Task: estimate the r²SCAN result for ThCo$_{3}$ (R$\bar{3}$m).
Answer: net magnetic moment 0.7 μB per atom

Task: estimate the PBEsol result for a sheet of Ni$_{2}$PClBr$_{2}$ (-3% uniaxial strain in its plane, at right angles to a shortest lattice vector).
Answer: net magnetic moment 0.2 μB per atom

Q: What does WC give for TaCo$_{2}$ (Fd$\bar{3}$m)?
A: The net magnetic moment is 0.1 μB per atom.

Q: What does PBE give for PbSrRu$_{2}$O$_{6}$ (Imm2)?
A: The net magnetic moment is 0.4 μB per atom.

Q: What does PBE give for ordered MnSi$_{0.25}$Ge$_{0.75}$ (R3)?
A: The net magnetic moment is 1.0 μB per atom.

Task: estimate the PBE result for perovskite InCrO$_{3}$ (remark: not the ground state).
Answer: net magnetic moment 0.6 μB per atom

Q: What does rSCAN give for ordered CrP$_{0.5}$As$_{0.5}$ (P$\bar{6}$m2) (at 6 GPa)?
A: The net magnetic moment is 1.3 μB per atom.

Task: estimate the PBE+U result for LiFeC2O6 (R32) (+1.5% uniaxial strain along [0001]).
Answer: net magnetic moment 0.5 μB per atom